First-principles data

ZrGa2ZnN4 in R3m, no. 160 | HSE06 | net spin moment: 0.00 μB/atom
GaTh(110) slab in Pnma, no. 62 | PBE | surface energy σ: 1.25 J m⁻²
TlPt3 in Pm-3m, no. 221 | r2SCAN+rVV10 | atomic volume: 16.5 A^3/atom
Pd8P(001) slab in P4/nmm, no. 129 | r2SCAN | surface energy σ: 1.48 J m⁻²
Ru2MoSc in Fm-3m, no. 225 | r2SCAN+rVV10 | atomic volume: 15.2 A^3/atom
PdCs2Br4 in P4/mmm, no. 123 | r2SCAN+rVV10 | theoretical density: 4.03 g/cm^3 | energy relative to the most stable decomposition products: 21 meV per atom | cohesive energy: 3.07 eV/atom
TaUO5F in P-1, no. 2 | r2SCAN+rVV10 | calculated smallest direct gap: 2.30 eV
GdIrSb in Pnma | r2SCAN | ΔHf: -0.97 eV/atom
Ga4NiHo in Cmcm, no. 63, H_i | r2SCAN (remark: 4f moments left out) | interstitial hydrogen binding energy: -0.54 eV | effective volume of one added hydrogen atom: 3.7 Å3 | net cell magnetic moment change ΔM for one added H atom: 0.00 Bohr magnetons
NiCaN(102) slab in P4_2/mmc, no. 131, no spin | r2SCAN | surface energy σ: 1.54 J m⁻²
CuAlO2:Mg (N_Mg = 10^17.1 cm⁻³, T_growth = 1100 °C, anion share = 0.62, Cu share = 1) | VASP (PBEsol) | compensating charge density (log10 of the value in cm⁻³): 15.52 | dopant chemical potential relative to saturation: -1.80 eV
SiGeO4-STF at T = 395 K and P = 6 bar | PBE-D3(BJ) | energy with respect to the quartz polymorph: 17.8 kJ/mol per T
HfCs2F6 in P-3m1, no. 164, ion: Bi3+ | r2SCAN with spin-orbit coupling, ΔSCF scaled to measurement | position of the A absorption band of Bi³⁺: 4.81 eV | emission energy Eem of trivalent bismuth: 4.05 eV
AlAs–GaAs alloy (40% GaAs) doped with Be to 10^15.4 cm⁻³, grown at 600 °C, anion share 0.5 and a hydrogen partial pressure of 10^−1 bar, with a post-growth anneal at 450 °C | Our DFT code (r2SCAN) | log10 of the p-type carrier density in 1/cm³: 15.40 | dopant chemical potential relative to saturation: -1.15 eV
CuTe2Br in P21/c | r2SCAN+rVV10 | theoretical density: 5.74 g/cm^3 | energy relative to the most stable decomposition products: -40 meV per atom | cohesive energy: 2.89 eV/atom
PbInPtLi(331) slab in F-43m, no. 216 | r2SCAN+rVV10 | surface energy σ: 0.59 J m⁻²